## tetragonal Nb3Si2 in P4/mbm, No. 127
r2SCAN results
density ρ: 7.00 g cm⁻³
signed distance to the hull of all other phases (positive above): 16 meV per atom
cohesive energy: 6.42 eV atom⁻¹
electronic DOS g(EF): 0.66 per eV per atom

## tetragonal MoGeSi in P4/nmm, No. 129
r2SCAN results
density ρ: 7.26 g cm⁻³
signed distance to the hull of all other phases (positive above): -6 meV per atom
cohesive energy: 5.04 eV atom⁻¹
electronic DOS g(EF): 0.12 per eV per atom

## tetragonal Zr2Hg3In3 in P4mm, No. 99
r2SCAN+rVV10 results
density ρ: 11.01 g cm⁻³
signed distance to the hull of all other phases (positive above): 13 meV per atom
cohesive energy: 3.07 eV atom⁻¹
electronic DOS g(EF): 0.28 per eV per atom

## rhombohedral Sr2Co3O8 in R-3m, No. 166
r2SCAN results
density ρ: 5.06 g cm⁻³
signed distance to the hull of all other phases (positive above): 106 meV per atom
cohesive energy: 4.85 eV atom⁻¹

## Ca7GaTa32O88 in P1
r2SCAN results
density ρ: 7.61 g cm⁻³
signed distance to the hull of all other phases (positive above): 13 meV per atom
cohesive energy: 7.24 eV atom⁻¹

## tetragonal La4Bi3Te in I4/mmm, No. 139
r2SCAN+rVV10 results
density ρ: 7.62 g cm⁻³
signed distance to the hull of all other phases (positive above): -1 meV per atom
cohesive energy: 4.85 eV atom⁻¹
electronic DOS g(EF): 0.30 per eV per atom

## Zn5SeS4 in I-4
r2SCAN results
density ρ: 4.40 g cm⁻³
signed distance to the hull of all other phases (positive above): 4 meV per atom
cohesive energy: 3.11 eV atom⁻¹

## trigonal Cs2SnSb2S6 in P-3, No. 147
r2SCAN results
density ρ: 4.01 g cm⁻³
signed distance to the hull of all other phases (positive above): -4 meV per atom
cohesive energy: 3.27 eV atom⁻¹

## monoclinic Sr3MoN4 in C2/c, No. 15
r2SCAN results
density ρ: 4.58 g cm⁻³
signed distance to the hull of all other phases (positive above): -67 meV per atom
cohesive energy: 4.90 eV atom⁻¹

## tetragonal Sc9O5Te5 in P4/n, No. 85
r2SCAN+rVV10 results
density ρ: 5.26 g cm⁻³
signed distance to the hull of all other phases (positive above): 88 meV per atom
cohesive energy: 5.75 eV atom⁻¹
electronic DOS g(EF): 0.52 per eV per atom

## tetragonal Na2MgSnTe4 in I-42m, No. 121
r2SCAN+rVV10 results
density ρ: 4.74 g cm⁻³
signed distance to the hull of all other phases (positive above): 12 meV per atom
cohesive energy: 2.96 eV atom⁻¹

## orthorhombic Tm3AsS2 in Immm, No. 71
r2SCAN results
density ρ: 8.51 g cm⁻³
signed distance to the hull of all other phases (positive above): -2 meV per atom
electronic DOS g(EF): 0.35 per eV per atom